Relaxed structures from a DFT study of interstitial Li near the interface of amorphous HfO2 on amorphous In3GaZn2O8

They can include metastable forms and reference structures, such as a clean host or a free molecule. Learned potentials proposed many of the starting structures, and made any amorphous part.

A periodic cell (Ga10Hf40In30LiO160Zn20, net moment 1 μB), relaxed in r2SCAN:
261
Lattice="11 0 0 0 11 0 0 0 26.6804" pbc="T T T"
In 1.703 9.295 0.231
O 4.435 5.812 0.34
O 5.057 0.016 0.495
Ga 0.818 4.082 0.727
O 3.401 8.243 0.706
Li 6.222 6.667 0.832
In 9.604 1.831 0.942
O 10.49 5.413 0.908
Zn 5.027 1.866 1.078
O 0.357 7.813 1.123
O 6.995 5.072 1.383
O 7.499 9.704 1.495
O 8.812 7.362 1.75
In 9.758 9.418 1.76
O 0.545 2.638 1.908
In 4.753 9.492 1.884
O 0.765 10.212 1.916
O 1.926 5.046 1.971
In 1.836 0.985 2.125
In 3.602 6.483 2.098
Zn 7.247 0.425 2.336
In 8.823 5.261 2.317
O 3.547 2.178 2.414
Ga 0.699 6.457 2.381
O 9.278 0.401 2.485
Zn 5.892 4.037 2.506
O 6.314 2.17 2.624
Zn 7.259 8.149 2.617
O 5.377 7.576 2.735
O 9.091 3.189 2.753
O 3.143 10.423 2.983
Zn 2.99 3.785 3.341
O 2.091 7.32 3.289
O 4.566 5.008 3.47
O 5.808 10.579 3.512
O 10.539 5.816 3.662
Zn 4.367 0.883 3.781
In 1.595 9.235 3.791
O 10.34 9.072 3.905
Zn 7.754 2.435 3.997
In 10.948 3.436 3.97
O 0.714 1.292 4.22
O 7.889 5.641 4.246
In 9.977 0.116 4.536
O 7.354 8.157 4.598
In 5.706 6.513 4.678
In 9.368 7.318 4.702
O 8.018 0.68 4.947
O 1.843 3.842 4.872
O 3.562 1.356 5.425
In 6.652 9.937 5.358
O 7.04 3.097 5.697
O 9.772 3.668 5.657
O 3.846 6.874 5.743
Ga 8.077 4.657 5.862
O 1.884 9.139 5.854
In 1.584 1.378 6.186
In 2.599 5.228 6.257
O 6.327 5.524 6.371
O 4.769 9.679 6.376
O 10.747 0.109 6.522
O 9.852 8.022 6.573
Ga 3.408 8.416 6.643
Ga 4.262 0.414 6.856
Zn 5.49 3.558 6.89
In 7.645 1.422 6.975
Zn 0.322 9.225 6.988
O 7.5 10.332 7.214
O 5.58 1.542 7.422
O 8.809 5.371 7.438
O 3.819 4.194 7.528
O 0.982 5.592 7.453
In 10.546 4.024 7.687
O 2.721 0.375 7.826
O 0.872 2.353 7.928
Ga 9.122 7.111 7.958
O 9.084 2.333 8.103
Zn 6.437 6.038 8.187
O 2.99 8.089 8.454
In 10.363 0.607 8.57
O 6.358 4.05 8.792
O 7.523 7.596 8.762
O 0.543 9.762 8.885
Zn 1.395 6.705 9.001
In 7.045 9.716 9.129
O 10.387 7.045 9.291
Zn 5.418 1.312 9.43
Zn 2.106 2.072 9.395
In 2.657 9.967 9.46
In 4.351 4.448 9.585
O 4.928 10.392 9.606
O 7.288 1.149 9.714
O 9.094 10.042 9.74
In 8.025 3.345 9.778
O 10.031 4.269 9.812
O 5.329 6.392 9.785
O 3.998 2.446 9.907
O 2.669 5.646 10.192
Ga 10.529 8.803 10.286
O 10.454 1.245 10.522
O 2.295 0.538 10.739
In 3.734 7.379 10.667
Ga 9.78 5.933 10.801
O 1.295 7.91 10.754
In 6.983 7.082 11.068
O 1.652 3.028 11.191
O 7.985 5.277 11.178
O 6.598 9.108 11.162
In 8.572 0.571 11.267
O 9.148 7.684 11.347
In 10.613 3.071 11.635
O 3.479 9.177 11.595
Ga 5.106 10.142 11.591
O 8.493 2.7 11.785
Zn 0.767 0.398 11.868
In 3.557 1.959 11.959
O 4.048 4.1 12.086
In 2.041 4.867 12.088
O 10.828 9.699 12.079
O 5.42 0.908 12.236
O 10.863 5.269 12.184
O 5.24 6.835 12.473
In 1.367 8.35 12.806
Zn 8.087 4.249 12.919
O 8.06 10.69 13.039
In 9.127 8.802 13.126
O 10.795 1.511 13.162
Ga 4.979 5.168 13.221
O 2.267 6.496 13.444
O 2.59 0.996 13.568
O 5.183 9.868 13.668
O 6.404 4.173 13.762
O 1.212 3.91 13.941
O 10.681 7.57 13.936
O 7.667 7.657 14
Zn 5.809 8.04 13.958
Hf 6.354 0.429 14.206
O 9.255 4.641 14.406
Hf 0.066 5.652 14.393
Zn 3.37 10.381 14.357
Zn 9.771 0.726 14.697
Hf 1.172 2.049 14.691
O 2.246 8.784 14.717
O 4.325 5.324 14.977
O 5.207 1.958 15.062
O 8.066 0.439 15.395
Hf 3.111 6.967 15.386
O 0.468 10.947 15.382
Zn 8.299 6.725 15.521
O 10.424 2.429 15.685
Hf 5.828 3.924 15.73
O 4.876 7.989 15.669
O 1.516 5.842 15.957
O 2.466 2.416 16.218
O 5.832 10.783 16.166
O 7.496 2.826 16.345
O 10.018 5.991 16.267
O 3.101 10.762 16.305
Hf 9.263 3.902 16.409
O 6.964 5.468 16.363
Hf 1.358 9.75 16.658
Hf 4.338 1.252 16.825
O 7.636 7.964 17.017
Hf 5.801 8.95 17.184
Hf 7.782 0.944 17.312
O 4.69 3.432 17.325
O 2.506 7.842 17.327
O 10.801 8.315 17.38
O 0.106 4.117 17.616
O 9.473 10.698 17.645
Hf 0.625 6.444 17.702
Hf 1.988 3.338 17.904
O 8.609 4.653 18.212
O 5.933 1.296 18.302
O 9.217 2.079 18.265
Hf 7.069 6.032 18.331
Hf 9.026 8.825 18.313
O 5.298 7.395 18.413
O 4.486 9.903 18.53
O 7.217 10.045 18.513
O 1.284 10.677 18.474
O 3.354 1.921 18.666
O 2.177 5.175 18.758
O 0.882 2.137 19.119
Hf 10.471 0.565 19.223
Hf 3.579 8.146 19.33
Hf 5.229 3.02 19.421
Hf 10.024 3.674 19.434
O 5.972 4.841 19.358
O 10.661 5.867 19.524
O 8.34 7.199 19.475
O 1.452 7.706 19.739
O 9.994 9.492 19.987
Hf 5.899 10.713 20.028
Hf 2.493 0.68 20.061
O 6.811 2.443 20.496
O 4.507 1.049 20.709
O 9.812 1.933 20.702
O 8.695 4.506 20.739
Hf 1.511 5.768 20.659
O 3.608 6.605 20.663
O 2.71 9.701 20.714
O 5.098 9.055 20.918
O 0.632 0.18 21.001
O 4.27 3.702 21.133
O 0.467 3.985 21.051
Hf 9.281 6.348 21.132
Hf 0.687 9.075 21.174
O 7.333 10.667 21.387
O 2.289 1.923 21.7
O 0.087 6.966 21.9
Hf 7.479 3.467 21.99
Hf 0.301 2.128 22.076
O 8.004 7.597 22.09
Hf 4.396 5.495 22.193
O 6.404 5.192 22.404
Hf 4.136 2.154 22.631
O 2.263 5.633 22.553
Hf 3.886 9.15 22.55
Hf 8.186 9.508 22.655
O 1.94 8.565 22.807
O 10.202 9.386 22.778
O 4.197 0.038 23.091
O 8.864 5.362 23.097
O 6.186 2.337 23.249
O 8.924 2.58 23.231
O 4.753 7.378 23.285
O 4.048 4.067 23.635
O 0.596 0.659 23.73
O 0.456 3.233 23.809
Hf 7.275 6.563 23.817
Hf 1.34 6.873 23.816
O 8.616 10.889 24.234
O 7.264 8.619 24.28
O 3.194 1.833 24.522
Hf 9.755 4.163 24.505
Hf 7.539 1.644 24.641
Hf 10.501 10.23 24.673
O 3.682 9.23 24.838
O 6.136 0.145 24.905
O 10.917 5.907 24.894
O 5.77 5.812 25.023
O 2.786 6.311 25.089
Hf 4.12 0.138 25.236
O 0.57 8.486 25.228
Hf 1.188 1.863 25.285
O 8.067 3.457 25.426
O 8.382 6.266 25.531
Hf 4.463 7.439 25.522
Hf 3.844 4.368 25.589
Hf 7.254 9.844 26.09
O 10.829 0.531 26.204
O 10.599 3.113 26.19
O 9.276 9.118 26.217
O 5.23 3.132 26.341
O 2.161 3.536 26.256
Zn 6.741 4.515 26.25
Hf 10.014 7.095 26.332
O 2.383 0.335 26.482
O 7.913 0.956 26.622
O 5.948 8.354 26.595

A periodic cell (Ga10Hf40In30LiO160Zn20, net moment 1 μB), relaxed in r2SCAN:
261
Lattice="11 0 0 0 11 0 0 0 26.6804" pbc="T T T"
O 4.329 5.721 0.308
Li 7.176 6.801 0.293
In 1.715 9.3 0.253
O 5.05 10.996 0.492
Ga 0.815 4.086 0.729
O 3.439 8.25 0.703
In 9.606 1.843 0.939
O 10.506 5.435 0.893
Zn 4.986 1.85 1.09
O 0.344 7.841 1.15
O 7.013 5.154 1.316
O 7.494 9.713 1.5
O 8.734 7.351 1.635
In 9.729 9.425 1.756
O 0.521 2.658 1.922
In 4.712 9.538 1.936
O 0.757 10.229 1.921
O 1.931 5.048 1.968
In 3.663 6.489 2.08
In 1.779 1.007 2.246
Zn 7.237 0.455 2.3
In 8.829 5.271 2.306
O 3.52 2.179 2.427
Zn 5.921 4.107 2.438
Ga 0.725 6.46 2.379
O 9.273 0.417 2.483
Zn 7.158 8.091 2.534
O 6.321 2.228 2.571
O 9.079 3.208 2.758
O 5.272 7.68 2.87
O 3.111 10.445 3.038
Zn 2.999 3.825 3.323
O 2.119 7.323 3.265
O 4.594 5.02 3.455
O 5.796 10.656 3.51
O 10.524 5.855 3.643
Zn 4.348 0.924 3.81
In 1.573 9.21 3.797
O 10.319 9.073 3.892
Zn 7.721 2.448 3.985
In 10.935 3.468 3.978
O 0.69 1.311 4.241
O 7.881 5.649 4.237
In 9.955 0.117 4.534
O 7.354 8.178 4.545
In 5.684 6.534 4.699
In 9.336 7.334 4.701
O 1.837 3.875 4.847
O 8.005 0.697 4.943
In 6.642 9.943 5.329
O 3.539 1.375 5.453
O 7.03 3.105 5.699
O 9.766 3.688 5.663
O 3.825 6.866 5.767
Ga 8.066 4.666 5.859
O 1.864 9.132 5.859
In 1.565 1.352 6.209
In 2.585 5.221 6.268
O 6.324 5.537 6.373
O 4.755 9.678 6.356
O 10.728 0.1 6.521
O 9.837 8.017 6.574
Ga 3.394 8.417 6.647
Ga 4.254 0.407 6.862
Zn 5.481 3.556 6.889
In 7.634 1.422 6.971
Zn 0.306 9.217 6.996
O 7.482 10.328 7.198
O 5.571 1.539 7.421
O 3.813 4.189 7.532
O 8.791 5.365 7.45
O 0.97 5.586 7.464
In 10.534 4.021 7.695
O 2.712 0.356 7.833
O 0.86 2.345 7.937
Ga 9.114 7.105 7.962
O 9.075 2.33 8.1
Zn 6.434 6.031 8.194
O 2.981 8.087 8.457
In 10.344 0.601 8.574
O 6.349 4.044 8.792
O 7.516 7.594 8.766
O 0.53 9.76 8.888
Zn 1.393 6.707 9.005
In 7.034 9.712 9.118
O 10.381 7.041 9.293
Zn 5.411 1.31 9.43
Zn 2.096 2.066 9.403
In 2.646 9.954 9.472
In 4.344 4.444 9.588
O 4.923 10.389 9.602
O 7.282 1.147 9.71
O 9.082 10.039 9.736
In 8.018 3.342 9.779
O 10.025 4.263 9.816
O 5.325 6.386 9.789
O 3.989 2.441 9.907
O 2.663 5.645 10.196
Ga 10.519 8.801 10.288
O 10.443 1.24 10.526
O 2.288 0.532 10.743
In 3.734 7.37 10.681
Ga 9.777 5.93 10.803
O 1.29 7.915 10.753
In 6.982 7.081 11.068
O 1.645 3.023 11.193
O 7.982 5.275 11.179
O 6.595 9.106 11.156
In 8.558 0.567 11.265
O 9.146 7.681 11.349
In 10.606 3.066 11.638
O 3.477 9.175 11.593
Ga 5.105 10.14 11.588
O 8.486 2.696 11.786
Zn 0.759 0.395 11.87
In 3.555 1.954 11.96
O 4.046 4.096 12.085
In 2.037 4.861 12.09
O 10.822 9.696 12.081
O 5.42 0.905 12.232
O 10.861 5.266 12.185
O 5.236 6.832 12.473
In 1.363 8.347 12.806
Zn 8.087 4.248 12.921
O 8.055 10.683 13.038
In 9.125 8.799 13.129
O 10.795 1.51 13.165
Ga 4.977 5.163 13.221
O 2.269 6.495 13.438
O 2.591 0.994 13.569
O 5.183 9.864 13.662
O 6.403 4.17 13.761
O 1.213 3.908 13.942
O 10.68 7.568 13.938
O 7.666 7.649 13.996
Zn 5.809 8.037 13.956
Hf 6.356 0.423 14.206
O 9.256 4.638 14.407
Hf 0.066 5.649 14.393
Zn 3.373 10.377 14.354
Zn 9.776 0.724 14.701
Hf 1.175 2.047 14.692
O 2.248 8.78 14.714
O 4.327 5.319 14.978
O 5.213 1.954 15.06
O 8.071 0.43 15.395
Hf 3.116 6.965 15.383
O 0.474 10.944 15.381
Zn 8.303 6.719 15.517
O 10.427 2.426 15.685
Hf 5.834 3.919 15.729
O 4.882 7.984 15.667
O 1.52 5.843 15.95
O 2.472 2.412 16.215
O 5.832 10.773 16.157
O 7.502 2.82 16.343
O 10.022 5.986 16.268
O 3.105 10.757 16.301
Hf 9.269 3.899 16.412
O 6.974 5.46 16.362
Hf 1.363 9.745 16.654
Hf 4.345 1.243 16.822
O 7.648 7.959 17.013
Hf 5.812 8.944 17.18
Hf 7.795 0.941 17.312
O 4.694 3.429 17.322
O 2.516 7.838 17.322
O 10.81 8.31 17.375
O 0.119 4.113 17.614
O 9.489 10.693 17.646
Hf 0.634 6.439 17.699
Hf 2.001 3.331 17.904
O 8.617 4.645 18.218
O 5.945 1.29 18.292
O 9.23 2.075 18.263
Hf 7.079 6.029 18.329
Hf 9.038 8.82 18.312
O 5.31 7.393 18.41
O 4.497 9.901 18.526
O 7.23 10.041 18.504
O 1.299 10.667 18.472
O 3.366 1.909 18.66
O 2.192 5.172 18.749
O 0.894 2.129 19.113
Hf 10.488 0.558 19.222
Hf 3.586 8.147 19.322
Hf 5.242 3.015 19.412
Hf 10.038 3.668 19.433
O 5.98 4.84 19.355
O 10.673 5.861 19.52
O 8.356 7.191 19.467
O 1.462 7.702 19.729
O 10.01 9.482 19.99
Hf 5.917 10.708 20.025
Hf 2.514 0.664 20.058
O 6.832 2.445 20.477
Hf 1.525 5.762 20.647
O 4.527 1.044 20.704
O 9.83 1.925 20.7
O 3.621 6.613 20.659
O 2.734 9.688 20.71
O 8.724 4.504 20.752
O 5.13 9.055 20.92
O 0.653 0.171 20.997
O 0.486 3.977 21.042
O 4.282 3.69 21.116
Hf 9.297 6.352 21.132
Hf 0.712 9.068 21.174
O 7.364 10.688 21.368
O 2.307 1.913 21.691
O 0.107 6.966 21.891
Hf 7.488 3.463 21.978
Hf 0.323 2.119 22.069
O 8.017 7.615 22.063
Hf 4.415 5.489 22.175
O 6.422 5.184 22.385
O 2.278 5.618 22.532
Hf 4.15 2.148 22.621
Hf 3.935 9.112 22.567
Hf 8.218 9.525 22.632
O 1.98 8.549 22.805
O 10.234 9.38 22.784
O 4.195 0.022 23.082
O 8.866 5.391 23.116
O 6.203 2.329 23.233
O 8.94 2.588 23.221
O 4.849 7.335 23.274
O 4.072 4.063 23.608
O 0.606 0.655 23.722
O 0.475 3.224 23.803
Hf 7.257 6.596 23.782
Hf 1.364 6.861 23.8
O 7.276 8.664 24.241
O 8.639 10.912 24.219
O 3.213 1.844 24.517
Hf 9.775 4.15 24.483
Hf 7.552 1.657 24.635
Hf 10.513 10.232 24.676
O 3.78 9.181 24.821
O 6.15 0.166 24.907
O 10.93 5.895 24.879
O 2.817 6.297 25.034
O 5.826 5.802 25.06
Hf 4.128 0.115 25.213
O 0.588 8.474 25.236
Hf 1.198 1.842 25.286
O 8.067 3.486 25.409
O 8.382 6.416 25.526
Hf 3.805 4.319 25.565
Hf 4.513 7.383 25.59
Hf 7.267 9.864 26.075
O 10.83 0.541 26.204
O 10.596 3.118 26.183
O 9.294 9.15 26.212
O 5.201 3.079 26.319
O 2.144 3.502 26.268
Zn 6.665 4.428 26.26
Hf 10.078 7.118 26.303
O 2.381 0.277 26.398
O 7.917 0.972 26.621
O 6.046 8.308 26.573

A periodic cell (Ga10Hf40In30LiO160Zn20, net moment 1 μB), relaxed in r2SCAN:
261
Lattice="11 0 0 0 11 0 0 0 26.6804" pbc="T T T"
In 1.71 9.301 0.248
O 4.324 5.729 0.311
Li 7.174 6.801 0.285
O 5.063 -0.001 0.483
Ga 0.806 4.093 0.726
O 3.434 8.255 0.699
In 9.595 1.852 0.94
O 10.494 5.437 0.887
Zn 4.997 1.849 1.102
O 0.338 7.843 1.147
O 7.017 5.158 1.307
O 7.478 9.725 1.503
O 8.724 7.355 1.617
In 9.711 9.429 1.747
O 0.52 2.66 1.915
In 4.716 9.542 1.927
O 0.736 10.239 1.902
O 1.926 5.06 1.953
In 3.655 6.499 2.084
In 1.784 1.013 2.202
Zn 7.231 0.457 2.334
In 8.826 5.274 2.311
O 3.527 2.178 2.435
Zn 5.92 4.117 2.43
Ga 0.716 6.462 2.378
O 9.261 0.423 2.475
Zn 7.153 8.089 2.526
O 6.344 2.244 2.554
O 9.084 3.213 2.76
O 5.269 7.686 2.862
O 3.099 10.447 2.999
Zn 3.002 3.83 3.309
O 2.106 7.337 3.259
O 4.595 5.026 3.447
O 5.773 10.667 3.511
O 10.509 5.869 3.639
In 1.54 9.229 3.75
Zn 4.3 0.902 3.832
O 10.291 9.078 3.877
Zn 7.715 2.477 3.992
In 10.941 3.452 3.984
O 0.687 1.298 4.237
O 7.869 5.647 4.244
In 9.934 0.124 4.522
O 7.347 8.186 4.535
In 5.681 6.538 4.696
In 9.323 7.339 4.702
O 1.833 3.923 4.81
O 7.982 0.708 4.932
In 6.626 9.947 5.323
O 3.508 1.35 5.48
O 7.017 3.123 5.711
O 9.758 3.683 5.657
O 3.796 6.886 5.705
O 1.839 9.237 5.802
Ga 8.063 4.677 5.877
In 1.541 1.234 6.222
In 2.573 5.239 6.251
O 4.744 9.683 6.342
O 6.328 5.578 6.391
O 10.678 0.072 6.512
O 9.838 7.985 6.583
Ga 3.35 8.444 6.573
Ga 4.245 0.398 6.894
Zn 5.478 3.571 6.907
In 7.622 1.423 6.966
Zn 0.303 9.194 6.992
O 7.469 10.327 7.192
O 5.56 1.548 7.422
O 3.815 4.232 7.526
O 8.803 5.332 7.473
O 0.975 5.56 7.479
In 10.552 3.993 7.686
O 2.716 0.314 7.885
O 0.85 2.291 7.931
Ga 9.125 7.067 7.976
O 9.066 2.329 8.094
Zn 6.346 6.069 8.216
O 2.874 8.082 8.324
In 10.319 0.588 8.567
O 6.321 4.08 8.809
O 7.518 7.571 8.777
O 0.497 9.765 8.872
Zn 1.455 6.733 8.987
In 7.019 9.692 9.107
O 10.406 7.031 9.304
Zn 5.402 1.304 9.43
Zn 2.125 1.958 9.363
In 2.636 9.822 9.518
In 4.302 4.463 9.587
O 4.951 10.374 9.605
O 7.275 1.174 9.7
O 9.054 10.029 9.735
In 8.003 3.355 9.762
O 10.032 4.248 9.815
O 5.265 6.426 9.849
O 3.982 2.442 9.897
O 2.633 5.65 10.244
Ga 10.509 8.804 10.271
O 10.429 1.207 10.524
O 2.306 0.469 10.741
O 1.333 8.016 10.727
Ga 9.791 5.914 10.798
In 7.001 7.077 11.031
In 3.735 7.227 11.074
O 1.648 2.972 11.202
O 7.993 5.265 11.178
O 6.641 9.108 11.185
In 8.528 0.558 11.254
O 9.16 7.667 11.351
In 10.597 3.038 11.596
O 3.528 9.172 11.633
Ga 5.14 10.135 11.578
O 8.481 2.688 11.772
Zn 0.761 0.391 11.853
In 3.556 1.926 11.941
O 4.053 4.083 12.09
In 2.024 4.802 12.12
O 10.804 9.7 12.089
O 5.432 0.898 12.239
O 10.861 5.247 12.195
O 5.363 6.784 12.544
In 1.347 8.359 12.803
Zn 8.055 4.218 12.907
In 9.13 8.801 13.119
O 8.077 10.706 13.056
O 10.814 1.517 13.157
O 2.558 6.592 13.227
Ga 4.981 5.117 13.257
O 2.603 0.995 13.575
O 5.21 9.862 13.688
O 6.397 4.113 13.795
O 10.709 7.519 13.899
O 1.228 3.937 13.973
Zn 5.863 8.052 13.989
O 7.714 7.689 14.063
Hf 6.364 0.429 14.218
Zn 3.382 10.37 14.336
O 9.198 4.607 14.421
Hf 10.98 5.602 14.392
Zn 9.773 0.724 14.672
Hf 1.179 2.039 14.691
O 2.237 8.777 14.7
O 4.314 5.297 15
O 5.2 1.939 15.09
Hf 3.14 6.984 15.348
O 8.079 0.445 15.405
O 0.476 10.949 15.381
Zn 8.287 6.707 15.561
O 10.429 2.43 15.668
O 4.895 7.979 15.678
Hf 5.817 3.903 15.764
O 1.491 5.917 15.856
O 2.466 2.385 16.225
O 5.856 10.77 16.181
O 10 5.96 16.272
O 3.116 10.729 16.291
O 7.481 2.812 16.377
Hf 9.255 3.868 16.435
O 6.946 5.457 16.386
Hf 1.365 9.741 16.653
Hf 4.343 1.212 16.842
O 7.645 7.951 17.041
Hf 5.819 8.944 17.2
Hf 7.793 0.926 17.322
O 4.659 3.423 17.348
O 2.523 7.832 17.308
O 10.81 8.297 17.369
O 0.143 4.116 17.598
Hf 0.649 6.428 17.67
O 9.488 10.687 17.655
Hf 2.027 3.321 17.909
O 9.25 2.084 18.238
O 8.62 4.644 18.227
O 5.946 1.283 18.309
Hf 7.074 6.026 18.349
Hf 9.047 8.812 18.324
O 5.311 7.394 18.427
O 4.496 9.907 18.53
O 7.234 10.034 18.52
O 1.303 10.664 18.47
O 3.368 1.884 18.67
O 2.198 5.186 18.724
O 0.903 2.131 19.113
Hf 10.497 0.561 19.217
Hf 3.584 8.149 19.326
Hf 5.24 3.006 19.427
Hf 10.056 3.674 19.43
O 5.978 4.832 19.365
O 10.682 5.865 19.508
O 8.357 7.188 19.48
O 1.47 7.71 19.727
O 10.015 9.48 19.995
Hf 5.92 10.711 20.038
Hf 2.515 0.66 20.074
O 6.839 2.447 20.482
Hf 1.53 5.768 20.635
O 4.531 1.05 20.717
O 9.836 1.929 20.687
O 3.622 6.61 20.655
O 2.737 9.689 20.718
O 8.738 4.501 20.752
O 5.13 9.059 20.928
O 0.651 0.172 20.997
O 0.496 3.981 21.035
O 4.273 3.692 21.121
Hf 9.303 6.35 21.135
Hf 0.713 9.068 21.179
O 7.369 10.695 21.373
O 2.305 1.914 21.698
O 0.112 6.968 21.884
Hf 7.492 3.473 21.979
Hf 0.319 2.122 22.07
O 8.022 7.613 22.065
Hf 4.411 5.492 22.18
O 6.417 5.19 22.383
O 2.275 5.622 22.527
Hf 4.149 2.153 22.63
Hf 3.934 9.117 22.576
Hf 8.22 9.524 22.633
O 1.98 8.552 22.81
O 10.236 9.377 22.785
O 4.19 0.028 23.087
O 8.861 5.389 23.111
O 6.202 2.337 23.229
O 8.947 2.59 23.213
O 4.844 7.339 23.276
O 4.07 4.067 23.614
O 0.603 0.66 23.719
O 0.475 3.232 23.8
Hf 7.251 6.601 23.783
Hf 1.362 6.862 23.799
O 7.269 8.67 24.238
O 8.64 10.915 24.209
O 3.208 1.846 24.521
Hf 9.772 4.155 24.482
Hf 7.555 1.657 24.625
Hf 10.509 10.237 24.676
O 3.774 9.189 24.828
O 6.146 0.172 24.895
O 10.925 5.901 24.876
O 2.813 6.299 25.032
O 5.822 5.806 25.062
Hf 4.127 0.121 25.219
O 0.584 8.479 25.235
Hf 1.192 1.85 25.284
O 8.059 3.492 25.393
O 8.379 6.418 25.518
Hf 3.801 4.324 25.572
Hf 4.508 7.386 25.595
Hf 7.257 9.876 26.077
O 10.829 0.546 26.199
O 10.588 3.121 26.179
O 9.285 9.157 26.208
O 5.192 3.082 26.327
O 2.136 3.507 26.266
Zn 6.661 4.425 26.258
Hf 10.071 7.122 26.304
O 2.383 0.294 26.422
O 7.921 0.977 26.603
O 6.042 8.312 26.571
